DFT results

GGA-PBEsol run on CoPd2PtSi4 [Pm] finished: mean distance from the Co site to its 6 nearest neighbours = 2.347 Å
GGA-PBEsol run on TiPtCo2Si4 [Pm] finished: mean distance from the Co site to its 6 nearest neighbours = 2.318 Å
rVV10 run on Br2Cl2CoMn [C2/m] (remark: not the ground state) finished: mean distance from the Co site to its 6 nearest neighbours = 2.535 Å
GGA-PBE run on CoLa4O8Pd [C2/m] finished: mean distance from the Co site to its 6 nearest neighbours = 2.057 Å
GGA-PBEsol run on CaCl5Co [C2/c] finished: mean distance from the Co site to its 6 nearest neighbours = 2.247 Å